formula	space group	system	method	result
Ba2 Pd1	#136	(100) surface	r2SCAN	γ_surf 0.5 J/m2
Bi6 Ge17 Mg49 Sb4	#216	-	r2SCAN	calculated bandgap energy 0.6 eV
Os3 P2 Si1 Ti3	#189	-	r²SCAN+rVV10	shear elastic modulus 122 GPa; Young's modulus 317 GPa
CaCu2Ga	Pna21	(110) surface	r2SCAN	work function φ 2.8 eV
LaY(BO3)2	P21/c	-	r2SCAN	heat of formation -3.3 eV/atom
GaO	Pbca	(111) surface	r2SCAN	γ_surf 1.2 J/m2
In7 Na1 S14 Tl6	#148	temperature: 600, bands: hse06, carriers: electrons, doping: 19	AMSET without the carriers' screening of phonons (r²SCAN's bands fitted to HSE06's, with spin-orbit coupling)	Seebeck coefficient calculated with AMSET at 600 K and an electron concentration of 10¹⁹ cm⁻³ -321 μV/K; n-type PF_max at 600 K calculated with AMSET 8.6 μW/(cm K²); maximum n-type power factor along the best axis at 600 K (AMSET) 10.2 μW/(cm K²); AMSET n-type PF_best/PF_worst at 600 K and the optimal doping for the best axis 1.3; zT_max (n-type, 600 K, assumed κ_lat) 0.39
In1 N1 Ti3	#221	-	r2SCAN	shear elastic modulus 68 GPa; Young's modulus 177 GPa